Computed values

crystal	space group	method	result
Cs2Sb2B2O7	P-3m1	r2SCAN	in-plane (ab) hole effective mass 1.4 mₑ
Rb2AgAmBr6	C2/m	HSE06	computed minimum direct band gap 1.92 eV